formula	system	theory	remark	E(+2/0) − EV(β-Ga2O3) [eV]	transition level below conduction band of β-Ga2O3 (+2/0) [eV]	(+2/0) charge transition level above the VBM of amorphous Al2O3 [eV]	trap depth below the conduction band of amorphous Al2O3, +2/0 transition [eV]
oxygen vacancy close to the interface between amorphous Al2O3 and (-201) β-Ga2O3	within a-Al2O3, 2.6 Å beyond interface 2, first shell of 3 Al	hybrid DFT (HSE06)	one site in one model; includes a wider rearrangement of the stack; not converged with the cell's size; a lower structure may be missing; this method missed its lab check	3.92	0.27	3.21	2.23